Computed values

1. YFeOs in Imma, #74: r²SCAN largest atomic moment 2.84 μB, magnetisation 0.55 T, size of the spin polarisation at Fermi level 25 %, lead of parallel spins over the best other order 63.9 meV per magnetic atom
2. Mn2MoO6 in Aea2, #41: r²SCAN+U largest atomic moment 3.32 μB, magnetisation 0.00 T, lead of parallel spins over the best other order -13 meV per magnetic atom